formula & symmetry & case & functional & remark & cell length a [Å] & b-axis length [Å] & c [Å] & average distance from the impurity site to the 3 nearest atoms [Å] & change in cell volume per atom [%] \\
\hline
SbS$_2$ & C2/m, no. 12 & substitutional Te impurity at the S site (TeS) (site 1 of 4), 6.25% Te doping & HSE06+D3 & doubtful: the cells may differ in a second way, such as a distortion that only some of them made, so their differences needn't come from the stated change & 15.38 & 4.050 & 12.02 & 2.947 & 7.629 \\